Calculated properties

* normal Si-Si bond near the SiO2/Si0.25Ge0.75(001) interface (relaxed Si0.25Ge0.75), 0.7 Å into the Si0.25Ge0.75 from interface 2, total charge 0, reaction: Si-Si + HF → Si-F + H-Si: r2SCAN+rVV10 (remark: one path at one site in one model; an end point may not be fully relaxed; not checked against measurements) energy change from the isolated neutral site and gaseous HF to the initial state -0.29 eV, transition-state energy relative to the isolated neutral site and gas-phase HF 1.34 eV, E_FS − E(site⁰) − E(HF, gas) -0.41 eV
* V_O near the a-HfO2/a-SiO2 interface, model 2, 1.2 Å into the amorphous SiO2 from interface 1, total charge 0, reaction: Si-Si + HF → Si-F + H-Si: HSE06 (remark: one path at one site in one model; an end point may not be fully relaxed; may include a change elsewhere in the stack; the reactants have a lower arrangement; not checked against measurements) energy change from the isolated neutral site and gaseous HF to the initial state -0.20 eV
* intact Si–O bond near the interface between SiO2 and Si(001), 0.7 Å into the amorphous SiO2 from interface 1, total charge 0, reaction: among the atoms of Si-O + HF, a step that breaks F-H and forms Si-F and O-H: HSE06 (remark: one path at one site in one model; the reactants have a lower arrangement; not checked against measurements) energy change from the isolated neutral site and gaseous HF to the initial state 0.18 eV
* a regular Si-N bond near the interface of Si3N4 on Si(001), 0.5 Å into the Si from interface 1, total charge 0, reaction: among the atoms of Si-N + HF, a step that breaks F-H and forms Si-F and N-H: r2SCAN+rVV10 (remark: one path at one site in one model; not checked against measurements) energy change from the isolated neutral site and gaseous HF to the initial state -0.24 eV, E_FS − E(site⁰) − E(HF, gas) -0.37 eV